TiWN [I4$_{1}$md], (110) surface plane, 4.5 Å slab by v2-sregTM => DOS within ~0.2 eV of E$_{F}$ 0.904 states/eV per atom
α-stannous oxide by vdW-DF-cx => DOS within ~0.4 eV of E$_{F}$ 0.053 states/eV per atom
Hf$_{2}$Pd$_{2}$Au [Cmcm], (001) surface plane, 9.7 Å slab by HSE03 => computed band gap 0.00 eV
Nb$_{2}$Ti$_{3}$C$_{5}$ [C2/m], (110) surface plane, 8.7 Å slab by LDA => vacuum work function 3.60 eV
Ca$_{3}$Cu$_{7}$Zn$_{2}$ [C2/m], point defect V$_{\mathrm{Cu}}^{0}$ (6-fold site), 36-atom host supercell by HISS => DOS within ~0.4 eV of E$_{F}$ 0.345 states/eV per atom
Pd2Sn [Pnma] by BLYP (remark: doubtful: it includes the strain energy of another functional's geometry) => formation enthalpy -0.28 eV atom⁻¹
Sc$_{5}$Si$_{2}$Te [Fmmm], point defect I$_{\mathrm{Te}}$, 1/4 substitution by MS0 (remark: doubtful: it includes the strain energy of another functional's geometry) => substitutional energy 1.56 eV
SiC$_{2}$N$_{4}$ [Pn$\bar{3}$m], point defect Ru$_{\mathrm{Si}}$, 1/8 substitution by DD-RSH-CAM (remark: doubtful) => computed largest E$_{g}$ near the Fermi energy 4.761 eV
Pt3AgCu8 [C2/m], (001) surface, 6.4 Å film by r²SCAN (remark: doubtful) => DOS within ~0.2 eV of E$_{F}$ 0.326 states/eV per atom
ordered W$_{0.5}$Mo$_{0.5}$ [Amm2] by r2SCAN+SOC => computed band gap 0.00 eV
Tl$_{2}$CdGeSe$_{4}$ [I$\bar{4}$2m] by r2SCAN+rVV10 => cell volume per atom 27.1 Å³/atom
Na3ScF6 [P21/c], Cl substituting for F (site 1 of 3), 1 in 24 by vdW-DF2 => computed largest E$_{g}$ near the Fermi energy 5.727 eV, computed HOMO-LUMO gap 5.727 eV